First-principles data

* GaSc3 (Pm-3m): PBE net moment 0.32 μB/atom
* GaCd3Sb3 (C2221): r2SCAN+rVV10 net moment 0.00 μB/atom
* Ca2Si (Fm-3m): PBEsol net moment 0.00 μB/atom
* Al2Pt3Hf3 (P63/mcm): r2SCAN net moment 0.00 μB/atom
* V2OTe2 (I4/mmm): r2SCAN net moment 0.00 μB/atom
* Mn2CdCaO6 (Pmn21): r2SCAN net moment 0.00 μB/atom
* GaLu2Ge2 (P4/mbm): r2SCAN net moment 0.00 μB/atom
* SnRhNb (P63/mmc): PBE net moment 0.00 μB/atom
* SnMn4As3 (Pmmn): r2SCAN net moment 1.78 μB/atom
* InO2H (Pmn21): r2SCAN+rVV10 net moment 0.00 μB/atom
* LiNO3·3H2O (Cmcm): r2SCAN+D4 net moment 0.00 μB/atom
* Al3TlTe5 (Cc): r2SCAN net moment 0.00 μB/atom